PdAl (space group P213), (201) surface, outer planes as cut: Pd/Pd/Al/Al at depths of 0.0/0.2/0.4/0.7 Å; r2SCAN+rVV10//rev-vdW-DF2 (remark: not checked against measurements); γ_surf 2.20 J/m²